Calculated properties

formula	symmetry	case	theory	remark	result
cubic In2O3	-	fluorine interstitial next to the hydrogen interstitial, charge +1, spin 1/2, about C1 symmetry, nucleus: In with 6 O at 2.08 to 2.27 Å, 2.27 Å from the atom with the most spin	HSE	the defect's images may have set the spin's place; the isotropic part lacks core polarization	principal ¹¹⁵In hyperfine coupling constant of smallest magnitude -173 MHz; ¹¹⁵In A-tensor principal component (middle in magnitude) -177 MHz; principal ¹¹⁵In hyperfine coupling constant of largest magnitude -192 MHz
H-loss channel forming HfHF⁻ in DEA to gaseous HfH2F	-	-	PBE0-D3(BJ)//ωB97X-D3(BJ)	not checked against measurements; a structure keeps a stray imaginary mode	thermochemical onset at 0 K 2.45 eV
interstitial hydrogen near the interface between amorphous SiO2 and amorphous InGaZnO4 in model 2	-	4.0 Å deep in the amorphous SiO2 measured from interface #2, number of bonds: 1 to O for charge +1 e, 1 to Si for charge -1 e	HSE	one site in one model	net spin moment, q = -1 0.00 μB; d(H–Si), shortest bond of the H atom, q = -1 1.457 angstrom; IAO-based partial atomic charge on H at total charge -1 -0.18 e
loss of one O atom from adsorbed CF2O to the Co(0001) surface, leaving CF2* and O*	-	-	rev-vdW-DF2	not checked against measurements	reaction energy relative to isolated adsorbed species, without coadsorbate interactions -0.31 eV
hydroxylated wurtzite ZnO(0001) with a bridging OH density of 5.6 × 10¹⁴ cm⁻²	-	surface Zn atom (bonded to 4 O; 1.4 Å below the surface's top heavy atom; one of 6 alike)	r2SCAN ΔSCF on r2SCAN+rVV10 geometries	the slab has an unscreened polarization field; the slab's own field lowers the top's lines by roughly 0.2 eV against the substrate's	Zn 2p3/2 chemical shift referenced to the substrate's own Zn 2p3/2 line 0.31 eV; ΔBE_initial(Zn 2p3/2) vs. substrate peak 0.17 eV
an extra Ga atom in amorphous SiO2 of ordinary density, built by bond switching	-	charge 0, mean over cells' lowest sites	r²SCAN	this method missed its lab check; the glass is a bond-switching model	NN distance around Ga 2.83 angstrom
the transition state in the aqueous cleavage of the Ti-N bond of Ti(OH)3-NHTi(OH)3 (a cluster model of the oxidised surface of a nitride of Ti) by water	-	3 further explicit waters, in pure water, hydrolysis; at this point: Ti-N breaks	ωB97M-V/SMD//B3LYP-D4	-	Ti-N Wiberg bond order (bond to the leaving group) 0.07; intrinsic atomic orbital partial charge on the central titanium atom 1.52 e; IAO charge on the leaving N -0.91 e
gas-phase reaction SnH3(OEt) → SnH3 + OEt	-	-	r2SCAN-D4//PBE0-D3(BJ)	not checked against measurements	bond dissociation energy at 298 K (as an enthalpy) 296.6 kJ mol⁻¹
iridium (211) surface with adsorbed CH3C	-	supercell area of 1.09 nm²	r2SCAN+rVV10//rev-vdW-DF2	-	E_form per adsorbate (mean, 0.9 nm⁻², reference states CH4(g), H2(g)) 0.80 eV; E_form per adsorbate (mean, 2.7 nm⁻², reference states CH4(g), H2(g)) 0.83 eV; E_form per adsorbate (mean, 3.7 nm⁻², reference states CH4(g), H2(g)) 0.87 eV; E_form per adsorbate (mean, 4.6 nm⁻², reference states CH4(g), H2(g)) 0.90 eV; E_form per adsorbate (mean, 5.5 nm⁻², reference states CH4(g), H2(g)) 0.92 eV; E_form per adsorbate (mean, 7.3 nm⁻², reference states CH4(g), H2(g)) 1.05 eV
amorphous InZnO_x (In/Zn = 1/5)	-	In atom (bonded to 6 O; to 5 O without the defect; 3.56 Å from the defect) at an O vacancy holding two H (charge 0; as two H on metals; the missing O was bonded to 1 In and 3 Zn; nearest metals Zn at 2.0 Å, Zn at 2.1 Å, In at 2.4 Å, Zn at 2.6 Å and Zn at 2.6 Å)	LAK on r2SCAN geometries	such values missed their lab check, which had only other elements; a learned potential made the glass	indium-115 quadrupolar coupling C_Q 220 MHz
OH-terminated amorphous TiO2 (4.1 OH nm⁻²)	-	reaction Hf(NMe2)4 → Hf(NMe2)3* + NMe2* (Hf(NMe2)4 = tetrakis(dimethylamido)hafnium), surface cell area 1.46 nm²	r2SCAN+rVV10	one patch of a glass that a learned potential made	partial charge of the reacting Ti atom at the transition state from Bader analysis 2.28 e; partial charge of the reacting O atom at the transition state from Bader analysis -1.31 e; partial charge of the reacting Hf atom at the transition state from Bader analysis 2.43 e; partial charge of the reacting N atom at the transition state from Bader analysis -1.19 e
first transition state in the aqueous cleavage of the Si-N bond of Si(OH)3-NHSiH3 (a cluster model of silicon nitride) by HF with acetic acid	-	3 further explicit waters, etchant at 1 mol/L, its parts already together, associative path; at this point: Si-F forms	B3LYP-D4/C-PCM	-	interatomic distance r(Si-N) for the bond to the departing group 1.837 angstrom; absolute value of the imaginary frequency 70 1/cm; Si-F distance (forming bond) 2.525 angstrom; attack angle relative to the bond to the leaving group 173 deg
clean Pt(111) vs. amorphous SiO2 with 4.1 OH/nm²	-	initial uptake of HfCl4 after the inhibitor aniline (100 Pa; a layer with a one-molecule gap in each cell wherever it stays), precursor pressure of 10 Pa	transition-state theory on rev-vdW-DF2//r2SCAN+rVV10 (no better than guessing on published processes)	this method missed its lab check on sticking probabilities; first steps on ideal surfaces, not a film's selectivity; one patch of a glass that a learned potential made; the limits are for a further step that takes 1 s or no time; the slab has a lower form; this approach missed its lab check on selectivity	lower bound on the orders of magnitude by which uptake is faster on Pt(111) than on SiO2 at 350 °C -4.3; upper limit of log10 of the uptake rate on Pt(111) over that on SiO2 at 350 °C 1.0
TiO2 in the rutile structure with Ti partially replaced by Ga and Ta (1 and 1, respectively, in 8 formula units)	-	most stable configuration found, cell and ions fully relaxed, Cm symmetry, ideal rutile axes (a ≤ b)	DFT-LDA	the same calculation in r2SCAN+rVV10 missed its lab check; the cell is polar, so this may be a frozen ferroelectric's response; undoped rutile TiO2 comes out much too soft	frequency of the soft mode polarized along a 75 1/cm; soft-mode frequency ω_s in the b direction 75 1/cm; frequency of the c-polarised soft phonon 122 1/cm; soft-mode fraction of the ionic dielectric tensor component ε_ion,aa 0.15; soft-mode fraction of the ionic dielectric constant along b 0.15; soft-mode fraction of the ionic dielectric tensor component ε_ion,cc 0.12
bilayer of a-HfO2 on top of a-SiO2	-	Si atom (bonded to 1 H at 1.46 Å and 3 O at 1.60 to 1.64 Å; bonded to the added H; 1.0 Å into the amorphous SiO2 from the interface) at interstitial H (charge -1; 2.3 Å into the amorphous SiO2 from the interface) in a stack	PBEsol ΔSCF on HSE06 geometries	atoms' shifts narrowly missed their lab check; one small model of the interface; the frozen core made Si's shifts 12% too large in test molecules	ΔE_B(Si 2p) referenced to the average line position inside the a-SiO2 layer without the defect -1.71 eV; initial-state contribution to the Si 2p core-level shift relative to the mean line position inside defect-free amorphous SiO2 -1.25 eV; Si 2p final-state shift, referenced to the mean peak position in the interior of the pristine amorphous SiO2 -0.46 eV
CoSi2	Fm-3m	Si vacancy	PBEsol + dilute-defect thermodynamics	not checked against measurements	effective defect formation energy in the stoichiometric compound at low temperature 2.43 eV
Pt_2/4H-SiC(0001) with each topmost Si atom capped by one H	-	lowest-energy configuration found, surface reaction allowed	rev-vdW-DF2	the same calculation in r2SCAN+rVV10 missed its lab check; it reacts with the surface, and a lower structure may well be missing	E_b/n relative to isolated adatoms (positive = attractive) 0.40 eV; ΔE per atom relative to bulk metal 1.31 eV
gas-phase dissociative electron attachment e⁻ + Hf(NEt2)3 → Hf(NEt2)2⁻ + NEt2	-	-	ωB97M-V//ωB97X-D3(BJ)	not checked against measurements	thermochemical onset at 0 K 3.80 eV
shorted MIM structure with TiC(001) plates and a (001)-oriented P4mm BaTiO3 insulator	-	16 cation planes thick, ending in TiO2 below and BaO above, rock-salt TiC strained to fit the film, abrupt single-domain model, at the top electrode	PBEsol with a finer k-mesh on r2SCAN+rVV10 geometries	the same calculation in r2SCAN+rVV10 missed its lab check; the electrode is strained by up to 8.2%; a band edge may be pinned at the Fermi level; sensitive to the k-mesh; carriers spilled into the film in r2SCAN+rVV10, so barriers and fields reflect a pinned band edge, not the interface; includes any change in the interface's bonding	electron barrier with polarization pointing away from the electrode minus that with it pointing toward the electrode -0.31 eV
Ru (0001), bare	-	reaction Ru(tmm)(CO)3 → C7H5O3Ru* + H* (by C-H scission; Ru(tmm)(CO)3 = tricarbonyl(trimethylenemethane)ruthenium) at a full inhibitor layer of 1,2,4-triazole (bound by triazole → C2H3N3*; 3.8 per nm²), less one molecule per cell,, 1.57 nm² supercell, gas pressure 10 Pa	transition-state theory on r2SCAN+rVV10	not checked against measurements; assumes that the H is carried off; from a constrained structure, not a true saddle; the inhibitors move aside, over an unknown barrier; the top may be a constrained point on the way into the layer; with estimated vibrations	lg(r_net / s⁻¹) per site, competing pathways excluded, T = 150 °C 4.2; lg(r_net / s⁻¹) per site, competing pathways excluded, T = 250 °C 4.2; lg(r_net / s⁻¹) per site, competing pathways excluded, T = 350 °C 4.1
single Mn atom on freestanding graphene with a divacancy reconstructed into three pentagons and three heptagons	-	-	rev-vdW-DF2 on r2SCAN+rVV10 geometries	the same calculation in r2SCAN+rVV10 missed its lab check	E_ads at the most favorable site, referenced to the isolated atom, positive for binding 1.34 eV; most favorable site energy, adatom on the perfect sheet as reference -1.14 eV
gas-phase reaction cyclo[C(CH3)(SiI3)CHCHCHCH] → cyclo[C(CH2)CHCHCHCH] + SiHI3	-	-	rev-vdW-DF2//PBE0-D3(BJ)	not checked against measurements	molar enthalpy of reaction at 298 K 123.5 kJ mol⁻¹
tetragonal (P42/nmc) HfO2 with La on 12.5% of the cation sites, Ce on 6.25% of the cation sites and compensating vacancies on 3.12% of the O sites	-	stress-free, one quasi-random Hf26La4Ce2O62 cell	DFT-LDA	not checked against measurements; the tetragonal cell is distorted, and is tetragonal only on average; the cell is held, and may deform if free	mean electronic dielectric constant 5.33
amorphous mixed oxide of indium, gallium and zinc in the atomic proportions 3:2:1	-	In atom (bonded to 6 O at 2.13 to 2.38 Å), quenched sample no. 2, free of defects	r²SCAN	such values missed their lab check, which had only other elements; a learned potential made the glass	indium-115 quadrupolar coupling C_Q 158 MHz; asymmetry parameter η of the electric field gradient tensor 0.65